Computed values

Within HSE06 with spin–orbit coupling, electrons in La3NS3 (Pnma) is found to have a Seebeck coefficient at 300 K (doping 1e+18 per cm³) of -420 μV/K, a Seebeck coefficient at 300 K (doping 1e+19 per cm³) of -228 μV/K and a Seebeck coefficient at 300 K (doping 1e+20 per cm³) of -84 μV/K.
N-type carriers in CuInS₅Zn₃ (P1) was studied in r2SCAN with spin–orbit coupling, where its Seebeck coefficient at 300 K (doping 1e+18 per cm³) equals -280 μV/K, its Seebeck coefficient at 300 K (doping 1e+19 per cm³) equals -112 μV/K and its Seebeck coefficient at 300 K (doping 1e+20 per cm³) equals -31 μV/K.
N-type carriers in orthorhombic GaLiS₂ was studied in HSE06 with spin–orbit coupling, where its Seebeck coefficient at 300 K (doping 1e+18 per cm³) equals -368 μV/K, its Seebeck coefficient at 300 K (doping 1e+19 per cm³) equals -182 μV/K, its Seebeck coefficient at 300 K (doping 1e+20 per cm³) equals -75 μV/K and its Seebeck coefficient at 300 K (doping 1e+21 per cm³) equals -68 μV/K.
P-type transport in CuFNb₂O₆Sr (I4̄m2) was studied in r2SCAN with spin–orbit coupling (remark: The undoped crystal's own electrons and holes change the coefficient by 10 μV/K or more up to 10²⁰ per cm³ at 300 K, up to 10²¹ at 600 K and up to 10²¹ at 900 K, and the second set's often at heavier doping and lower temperature too. Those values, of which some even have their sign reversed, hang on the gap, and on giving electrons and holes the same relaxation time. r2SCAN usually makes a gap too narrow. HSE06 gives these bands a gap of 1.28 eV; The holes are so heavy that they may hop rather than move in bands, which the calculation assumes), where its Seebeck coefficient at 300 K (doping 1e+18 per cm³) equals -303 μV/K, its Seebeck coefficient at 300 K (doping 1e+19 per cm³) equals -217 μV/K, its Seebeck coefficient at 300 K (doping 1e+20 per cm³) equals 256 μV/K and its Seebeck coefficient at 300 K (doping 1e+21 per cm³) equals 127 μV/K.
P-type transport in CaNPSr₂ (P4/mmm) was studied in r2SCAN with spin–orbit coupling (remark: The undoped crystal's own electrons and holes change the coefficient by 10 μV/K or more up to 10¹⁹ per cm³ at 900 K, and the second set's often at heavier doping and lower temperature too. Those values hang on the gap, and on giving electrons and holes the same relaxation time. r2SCAN usually makes a gap too narrow. HSE06 gives these bands a gap of 1.06 eV), where its Seebeck coefficient at 300 K (doping 1e+18 per cm³) equals 449 μV/K, its Seebeck coefficient at 300 K (doping 1e+19 per cm³) equals 256 μV/K, its Seebeck coefficient at 300 K (doping 1e+20 per cm³) equals 99 μV/K and its Seebeck coefficient at 300 K (doping 1e+21 per cm³) equals 37 μV/K.
Within HSE06 with spin–orbit coupling, p-type transport in Rb₂C₆O₄Br₂·2H₂O (P2₁/c) is found to have a Seebeck coefficient at 300 K (doping 1e+18 per cm³) of 739 μV/K, a Seebeck coefficient at 300 K (doping 1e+19 per cm³) of 541 μV/K, a Seebeck coefficient at 300 K (doping 1e+20 per cm³) of 342 μV/K and a Seebeck coefficient at 300 K (doping 1e+21 per cm³) of 140 μV/K.
Within r2SCAN with spin–orbit coupling, p-type transport in pyrochlore O₇Pt₂Tl₂ (remark: The undoped crystal's own electrons and holes change the coefficient by 10 μV/K or more up to 10¹⁹ per cm³ at 900 K, and the second set's often at heavier doping and lower temperature too. Those values hang on the gap, and on giving electrons and holes the same relaxation time. r2SCAN usually makes a gap too narrow. HSE06 gives these bands a gap of 1.70 eV) is found to have a Seebeck coefficient at 300 K (doping 1e+18 per cm³) of 538 μV/K, a Seebeck coefficient at 300 K (doping 1e+19 per cm³) of 342 μV/K, a Seebeck coefficient at 300 K (doping 1e+20 per cm³) of 160 μV/K and a Seebeck coefficient at 300 K (doping 1e+21 per cm³) of 52 μV/K.
N-type carriers in AlC₂Ta₃ MAX phase was studied in HSE06 with spin–orbit coupling, where its Seebeck coefficient at 300 K (doping 1e+18 per cm³) equals -19 μV/K, its Seebeck coefficient at 300 K (doping 1e+19 per cm³) equals -23 μV/K, its Seebeck coefficient at 300 K (doping 1e+20 per cm³) equals -43 μV/K and its Seebeck coefficient at 300 K (doping 1e+21 per cm³) equals -41 μV/K.
Within HSE06 with spin–orbit coupling, electrons in rhombohedral Bi2Se3 (R-3m) is found to have a Seebeck coefficient at 300 K (doping 1e+18 per cm³) of -191 μV/K, a Seebeck coefficient at 300 K (doping 1e+19 per cm³) of -84 μV/K and a Seebeck coefficient at 300 K (doping 1e+20 per cm³) of -40 μV/K.
Within r2SCAN with spin–orbit coupling, n-type carriers in BiO₈ScV₂ (P3̄m1) is found to have a Seebeck coefficient at 300 K (doping 1e+18 per cm³) of -636 μV/K, a Seebeck coefficient at 300 K (doping 1e+19 per cm³) of -437 μV/K, a Seebeck coefficient at 300 K (doping 1e+20 per cm³) of -241 μV/K and a Seebeck coefficient at 300 K (doping 1e+21 per cm³) of -64 μV/K.
P-type transport in wurtzite BN was studied in r2SCAN with spin–orbit coupling, where its Seebeck coefficient at 300 K (doping 1e+18 per cm³) equals 547 μV/K, its Seebeck coefficient at 300 K (doping 1e+19 per cm³) equals 351 μV/K, its Seebeck coefficient at 300 K (doping 1e+20 per cm³) equals 167 μV/K and its Seebeck coefficient at 300 K (doping 1e+21 per cm³) equals 44 μV/K.
Within HSE06 with spin–orbit coupling, p-type transport in Ag₆F₈Sr (R3̄) (remark: The holes are so heavy that they may hop rather than move in bands, which the calculation assumes) is found to have a Seebeck coefficient at 300 K (doping 1e+18 per cm³) of 779 μV/K, a Seebeck coefficient at 300 K (doping 1e+19 per cm³) of 580 μV/K, a Seebeck coefficient at 300 K (doping 1e+20 per cm³) of 382 μV/K and a Seebeck coefficient at 300 K (doping 1e+21 per cm³) of 188 μV/K.
Within r2SCAN with spin–orbit coupling, holes in Zn4B6O12Se (I-43m) is found to have a Seebeck coefficient at 300 K (doping 1e+18 per cm³) of 740 μV/K, a Seebeck coefficient at 300 K (doping 1e+19 per cm³) of 542 μV/K, a Seebeck coefficient at 300 K (doping 1e+20 per cm³) of 348 μV/K and a Seebeck coefficient at 300 K (doping 1e+21 per cm³) of 176 μV/K.
Within HSE06 with spin–orbit coupling, p-type transport in CuP₂ (P2₁/c) is found to have a Seebeck coefficient at 300 K (doping 1e+18 per cm³) of 580 μV/K, a Seebeck coefficient at 300 K (doping 1e+19 per cm³) of 383 μV/K, a Seebeck coefficient at 300 K (doping 1e+20 per cm³) of 197 μV/K and a Seebeck coefficient at 300 K (doping 1e+21 per cm³) of 65 μV/K.
N-type carriers in F₆Rb₂Si (Fm3̄m) was studied in HSE06 with spin–orbit coupling, where its Seebeck coefficient at 300 K (doping 1e+18 per cm³) equals -413 μV/K, its Seebeck coefficient at 300 K (doping 1e+19 per cm³) equals -221 μV/K and its Seebeck coefficient at 300 K (doping 1e+20 per cm³) equals -72 μV/K.
Within r2SCAN with spin–orbit coupling, n-type carriers in AgAuF₆ (R3̄) (remark: The undoped crystal's own electrons and holes change the coefficient by 10 μV/K or more up to 10¹⁸ per cm³ at 600 K and up to 10¹⁹ at 900 K, and the second set's often at heavier doping and lower temperature too. Those values, of which some even have their sign reversed, hang on the gap, and on giving electrons and holes the same relaxation time. r2SCAN usually makes a gap too narrow. HSE06 gives these bands a gap of 1.39 eV) is found to have a Seebeck coefficient at 300 K (doping 1e+18 per cm³) of -680 μV/K, a Seebeck coefficient at 300 K (doping 1e+19 per cm³) of -481 μV/K, a Seebeck coefficient at 300 K (doping 1e+20 per cm³) of -285 μV/K and a Seebeck coefficient at 300 K (doping 1e+21 per cm³) of -108 μV/K.
P-type transport in GeO₆S₂ (P2₁/c) was studied in HSE06 with spin–orbit coupling (remark: The holes are so heavy that they may hop rather than move in bands, which the calculation assumes), where its Seebeck coefficient at 300 K (doping 1e+18 per cm³) equals 814 μV/K, its Seebeck coefficient at 300 K (doping 1e+19 per cm³) equals 615 μV/K, its Seebeck coefficient at 300 K (doping 1e+20 per cm³) equals 417 μV/K and its Seebeck coefficient at 300 K (doping 1e+21 per cm³) equals 220 μV/K.
Holes in As2O5 (P41212) was studied in HSE06 with spin–orbit coupling (remark: The holes are so heavy that they may hop rather than move in bands, which the calculation assumes), where its Seebeck coefficient at 300 K (doping 1e+18 per cm³) equals 680 μV/K, its Seebeck coefficient at 300 K (doping 1e+19 per cm³) equals 482 μV/K, its Seebeck coefficient at 300 K (doping 1e+20 per cm³) equals 287 μV/K and its Seebeck coefficient at 300 K (doping 1e+21 per cm³) equals 117 μV/K.
P-type transport in AlCuHg₂Se₄ (I4̄) was studied in r2SCAN with spin–orbit coupling (remark: The undoped crystal's own electrons and holes change the coefficient by 10 μV/K or more up to 10¹⁸ per cm³ at 300 K, up to 10¹⁹ at 600 K and up to 10²⁰ at 900 K, and the second set's often at heavier doping and lower temperature too. Those values, of which some even have their sign reversed, hang on the gap, and on giving electrons and holes the same relaxation time. r2SCAN usually makes a gap too narrow. HSE06 gives these bands a gap of 0.82 eV), where its Seebeck coefficient at 300 K (doping 1e+18 per cm³) equals 229 μV/K, its Seebeck coefficient at 300 K (doping 1e+19 per cm³) equals 354 μV/K, its Seebeck coefficient at 300 K (doping 1e+20 per cm³) equals 188 μV/K and its Seebeck coefficient at 300 K (doping 1e+21 per cm³) equals 77 μV/K.
N-type carriers in Bi₁₀O₂₄Se₃ (C2) was studied in HSE06 with spin–orbit coupling, where its Seebeck coefficient at 300 K (doping 1e+18 per cm³) equals -524 μV/K, its Seebeck coefficient at 300 K (doping 1e+19 per cm³) equals -328 μV/K, its Seebeck coefficient at 300 K (doping 1e+20 per cm³) equals -144 μV/K and its Seebeck coefficient at 300 K (doping 1e+21 per cm³) equals -14 μV/K.
N-type carriers in isokite (CaFMgO₄P) was studied in HSE06 with spin–orbit coupling, where its Seebeck coefficient at 300 K (doping 1e+18 per cm³) equals -401 μV/K, its Seebeck coefficient at 300 K (doping 1e+19 per cm³) equals -211 μV/K and its Seebeck coefficient at 300 K (doping 1e+20 per cm³) equals -69 μV/K.
N-type carriers in CuSbYb (P6₃/mmc) was studied in r2SCAN with spin–orbit coupling (remark: The undoped crystal's own electrons and holes change the coefficient by 10 μV/K or more up to 10²¹ per cm³ at 300 K, up to 10²¹ at 600 K and up to 10²¹ at 900 K, and the second set's often at heavier doping and lower temperature too. Those values hang on the overlap, and on giving electrons and holes the same relaxation time. r2SCAN can close a real gap), where its Seebeck coefficient at 300 K (doping 1e+18 per cm³) equals -53 μV/K, its Seebeck coefficient at 300 K (doping 1e+19 per cm³) equals -52 μV/K, its Seebeck coefficient at 300 K (doping 1e+20 per cm³) equals -52 μV/K and its Seebeck coefficient at 300 K (doping 1e+21 per cm³) equals -42 μV/K.
Within HSE06 with spin–orbit coupling, holes in KLiPO3F·H2O (P21/c) (remark: The holes are so heavy that they may hop rather than move in bands, which the calculation assumes) is found to have a Seebeck coefficient at 300 K (doping 1e+18 per cm³) of 772 μV/K, a Seebeck coefficient at 300 K (doping 1e+19 per cm³) of 574 μV/K, a Seebeck coefficient at 300 K (doping 1e+20 per cm³) of 374 μV/K and a Seebeck coefficient at 300 K (doping 1e+21 per cm³) of 169 μV/K.
N-type carriers in Mg₂Mo₃O₈ (P6₃mc) was studied in HSE06 with spin–orbit coupling (remark: The electrons are so heavy that they may hop rather than move in bands, which the calculation assumes), where its Seebeck coefficient at 300 K (doping 1e+18 per cm³) equals -794 μV/K, its Seebeck coefficient at 300 K (doping 1e+19 per cm³) equals -596 μV/K, its Seebeck coefficient at 300 K (doping 1e+20 per cm³) equals -397 μV/K and its Seebeck coefficient at 300 K (doping 1e+21 per cm³) equals -197 μV/K.